{"compound": "triclinic Fe₃Li₅As₂O₁₀", "space_group": "P1, no. 1", "method": "r2SCAN+U", "magnetic moment [μB per atom]": 0.00}
{"compound": "orthorhombic AuAlTe₂ (gold aluminum telluride)", "space_group": "Ibam, no. 72", "method": "r2SCAN+rVV10", "magnetic moment [μB per atom]": 0.00}
{"compound": "monoclinic TlNi₃O₆ (thallium nickel oxide)", "space_group": "C2/m, no. 12", "method": "r2SCAN", "magnetic moment [μB per atom]": 0.00}
{"compound": "orthorhombic Na₃Ba₂Si₂ (sodium barium silicide)", "space_group": "Cmmm, no. 65", "method": "r2SCAN", "magnetic moment [μB per atom]": 0.00}
{"compound": "orthorhombic intermetallic LaCoNi₄", "space_group": "Cmmm, no. 65", "method": "r2SCAN", "magnetic moment [μB per atom]": 0.54}
{"compound": "rhombohedral La₄BiSe₃ (lanthanum bismuth selenide)", "space_group": "R-3m, no. 166", "method": "r2SCAN", "magnetic moment [μB per atom]": 0.00}
{"compound": "tetragonal SrSc₂O₂ (strontium scandium oxide)", "space_group": "I4/mmm, no. 139", "method": "r2SCAN+rVV10", "magnetic moment [μB per atom]": 0.00}
{"compound": "SrMgB2O5", "space_group": "P21/c", "method": "r2SCAN", "magnetic moment [μB per atom]": 0.00}
{"compound": "cubic AlSr₂SbO₆", "space_group": "Fm-3m, no. 225", "method": "HSE06", "magnetic moment [μB per atom]": 0.00}
{"compound": "Ta3GaSi", "space_group": "Pmc21", "method": "r2SCAN", "magnetic moment [μB per atom]": 0.00}
{"compound": "orthorhombic Au₂SiO₃", "space_group": "Cmcm, no. 63", "method": "r2SCAN", "magnetic moment [μB per atom]": 0.00}
{"compound": "BaSrLaBiO6", "space_group": "P-1", "method": "r2SCAN", "magnetic moment [μB per atom]": 0.00}
{"compound": "cubic Bi₁₂RuO₂₀ (bismuth ruthenium oxide)", "space_group": "I23, no. 197", "method": "r2SCAN", "magnetic moment [μB per atom]": 0.00}
{"compound": "tetragonal MgGa₂Te₄ (magnesium gallium telluride)", "space_group": "I-4, no. 82", "method": "r2SCAN+rVV10", "magnetic moment [μB per atom]": 0.00}
{"compound": "D03 NbTi₃", "method": "r2SCAN", "magnetic moment [μB per atom]": 0.00}
{"compound": "hexagonal ordered GaSe₀.₅S₀.₅", "space_group": "P-6m2, no. 187", "method": "r2SCAN+rVV10", "magnetic moment [μB per atom]": 0.00}
{"compound": "hexagonal LuAuO₂ (lutetium gold oxide)", "space_group": "P6₃/mmc, no. 194", "method": "r2SCAN", "magnetic moment [μB per atom]": 0.00}
{"compound": "Sc5CO5", "space_group": "C2/m", "method": "r2SCAN", "magnetic moment [μB per atom]": 0.00}
{"compound": "monoclinic ordered Mg₃In₀.₅Ga₁.₅", "space_group": "P2₁/m, no. 11", "method": "r2SCAN", "magnetic moment [μB per atom]": 0.00}
{"compound": "β-magnesium arsenide", "space_group": "P-3m1, no. 164", "method": "r2SCANh", "magnetic moment [μB per atom]": 0.00}
{"compound": "Ca2PF", "space_group": "Pnma", "method": "HSE06", "magnetic moment [μB per atom]": 0.00}
{"compound": "tetragonal AuAlSe₂ (gold aluminum selenide)", "space_group": "I-42d, no. 122", "method": "r2SCAN+rVV10", "magnetic moment [μB per atom]": 0.00}
{"compound": "orthorhombic intermetallic ScIn₂", "space_group": "Cmmm, no. 65", "method": "r2SCAN", "magnetic moment [μB per atom]": 0.00}
{"compound": "monoclinic Sn₃Al₂Co₃Mg₄O₁₆", "space_group": "Cm, no. 8", "method": "r2SCAN+U", "magnetic moment [μB per atom]": 0.00}
{"compound": "rhombohedral intermetallic Fe₃Al₁₃", "space_group": "R3c, no. 161", "method": "r2SCAN", "magnetic moment [μB per atom]": 0.00}
{"compound": "B3 beryllium sulphide", "method": "r2SCAN+rVV10", "magnetic moment [μB per atom]": 0.00}
{"compound": "Hf4ZnN2", "space_group": "Cmcm", "method": "r2SCAN", "magnetic moment [μB per atom]": 0.00}
{"compound": "Bi2InTe4", "space_group": "R-3m", "method": "optB86b-vdW", "magnetic moment [μB per atom]": 0.00}
{"compound": "Co2VGe", "space_group": "Fm-3m", "method": "r2SCAN", "magnetic moment [μB per atom]": 0.75}
{"compound": "tetragonal intermetallic Mn₄FeGa₅", "space_group": "P4/mmm, no. 123", "method": "r2SCAN", "magnetic moment [μB per atom]": 0.00}
{"compound": "Sr5Mo2N7", "space_group": "P-1", "method": "HSE06", "magnetic moment [μB per atom]": 0.00}
{"compound": "monoclinic Rb₂TeF₇", "space_group": "C2/c, no. 15", "method": "r2SCAN", "magnetic moment [μB per atom]": 0.00}